Simulation summary

Within HSE06, rhombohedral RbNbCl6 (space group R-3m) is found to have an a-axis length of 10.01 angstrom and a c of 8.743 angstrom.

Within rVV10, a Mo dopant on a vanadium site (site 1 of 2) in triclinic VSb2Se4 (space group P-1) (1 in 4) is found to have an a-axis length of 3.991 angstrom, a lattice parameter b of 6.888 angstrom, a c of 14.29 angstrom, an avg. dopant–NN distance (6 neighbors) of 2.644 angstrom and a change in average atomic volume of -0.495 %.

Ag substituting for Si in HfGe2SiO8 (space group Pm) (1 in 4) was studied in r2SCAN, where its a-axis length equals 4.478 angstrom, its lattice parameter b equals 2.957 angstrom, its c equals 9.004 angstrom, its avg. dopant–NN distance (6 neighbors) equals 2.063 angstrom and its change in average atomic volume equals 2.380 %.

tetragonal VCo2Ga3 (space group P4/mmm) was studied in r2SCAN, where its a-axis length equals 2.789 angstrom and its c equals 9.471 angstrom.

orthorhombic La3Bi7 (space group Cmmm) was studied in r2SCAN, where its a-axis length equals 4.895 angstrom, its lattice parameter b equals 26.88 angstrom, its c equals 4.870 angstrom, its calculated density equals 9.743 g cm⁻³, its mean nearest-neighbor separation equals 3.412 angstrom and its smallest interatomic separation equals 3.378 angstrom.

N substituting for O in BaMnCO3F2 (space group P63/m) (1 in 18) was studied in HSE06, where its a-axis length equals 4.910 angstrom, its c equals 9.985 angstrom, its average nearest-neighbor distance at the doped site equals 1.309 angstrom and its change in average atomic volume equals -0.157 %.

rhombohedral Y4RuCu2Zn (space group R-3m) was studied in r2SCAN, where its a-axis length equals 4.914 angstrom, its c equals 24.01 angstrom, its calculated density equals 6.441 g cm⁻³, its mean nearest-neighbor separation equals 2.946 angstrom and its smallest interatomic separation equals 2.892 angstrom.

A Li dopant on a Mg site in tetragonal Mg2Rh5CoB2 (space group P4/mbm) (1 in 8) was studied in r2SCAN, where its a-axis length equals 9.306 angstrom, its c equals 2.891 angstrom, its avg. dopant–NN distance (15 neighbors) equals 2.809 angstrom and its change in average atomic volume equals -0.498 %.